First-principles data

Within PBEsol ΔSCF on r2SCAN+rVV10 geometries, a C atom (in C6H16NSi; bonded to 3 H and C; one of 4 alike) of reacted SiH3(NiPr2) (split into C6H16NSi (on O) and H (on Si)) on dried amorphous SiO2, with strained, exposed Si and 1.4 free OH per nm² (coverage 0.69 per nm²) (remark: its lab check passed, but had no case like this; one small patch, and a learned potential made the glass; the surface is metastable, as it has a lower form; other products may be lower) is found to have a BE(C 1s) relative to E_vac of the surface prior to adsorption (single-line experimental calibration) of 290.05 eV.